Simulation summary

PW91 gives Pb2TeSeO6 (Pm) a calculated band gap of 2.50 eV.
PBE0 gives Li₆PBi (#187) (biaxially strained by -1.5% in the (0001) plane) a calculated band gap of 1.21 eV.
PBE gives a two-dimensional crystal of Zr₂Se₃S₃ (biaxial strain ε_∥ = +1%) a calculated band gap of 0.56 eV.
PBE gives a sheet of PtSe2 (-0.75% biaxial strain in its plane) a calculated band gap of 1.39 eV.